First-principles data

| formula | symmetry | case | functional | remark | substitution energy [eV] |
|---|---|---|---|---|---|
| Mg2Pb4S3Se3 | P1 | Cl substituting for S (site 2 of 3), 1 in 6 | r²SCAN+SOC | doubtful: it includes the strain energy of another functional's geometry | -0.19 |